{"formula": "InGaV2O8", "sg": "C2/m", "xc": "GGA-PBEsol", "static permittivity": 10}
{"formula": "CaCd2Zn2S5", "sg": "R3m", "xc": "PET-OMAD-S (machine-learned potential)", "volume [Å³/atom]": 23}